Simulation summary

Li<sub>3</sub>Cu<sub>2</sub>P<sub>2</sub> (P3m1, no. 156)
functional: r2SCAN
CIELAB a* − b*: 11

Pt<sub>2</sub>Ga<sub>2</sub>Sn (P-3m1, no. 164), wavelength: 633, thickness: 10
functional: PBEsol
CIELAB a* − b*: -12

Mg<sub>3</sub>Cu<sub>2</sub>Sn<sub>3</sub> (P3m1, no. 156)
functional: r2SCAN
CIELAB a* − b*: 42

Li<sub>4</sub>Zn<sub>3</sub>Ge (P-4m2, no. 115)
functional: r2SCAN
CIELAB a* − b*: 22

Mg<sub>2</sub>Pt<sub>2</sub>Sn (P-3m1, no. 164)
functional: r2SCAN
CIELAB a* − b*: 1

YBC (Cmcm, no. 63)
functional: r2SCAN
CIELAB a* − b*: -15

Li<sub>2</sub>AgSn<sub>2</sub> (I4<sub>1</sub>/amd, no. 141)
functional: r2SCAN
CIELAB a* − b*: 19

BaBe2Si2 (I4/mmm)
functional: r2SCAN
CIELAB a* − b*: 9

Nb<sub>4</sub>Mo<sub>11</sub> (I4/m, no. 87)
functional: r2SCAN
CIELAB a* − b*: 2

Ni<sub>4</sub>Zn<sub>3</sub>Ge (Im-3m, no. 229)
functional: r2SCAN
CIELAB a* − b*: -21

PbMo<sub>2</sub>O<sub>6</sub> (P4/mmm, no. 123)
functional: r2SCAN
CIELAB a* − b*: 24

Sc<sub>6</sub>Ru<sub>7</sub>Al<sub>16</sub> (Fm-3m, no. 225)
functional: r2SCAN
CIELAB a* − b*: -9

BaAu<sub>2</sub>Ga<sub>2</sub> (I4/mmm, no. 139)
functional: r2SCAN
CIELAB a* − b*: 0.00

Mg2Pd2Sn (R-3m)
functional: r2SCAN
CIELAB a* − b*: 4